1. barium iron oxide Ba₃Fe₂O₆ in I4/mmm: r2SCAN+U shifted to the HSE06 gap direct optical absorption onset E_onset at 1 μm⁻¹ 3.65 eV, calculated optical absorption onset relative to Eg 0.63 eV, direct optical absorption onset E_onset at 10 μm⁻¹ 3.96 eV, direct absorption coefficient at 589 nm 0.00 per μm, ideal solar cell efficiency for a 0.5 μm thick absorber with direct absorption only 0.7 %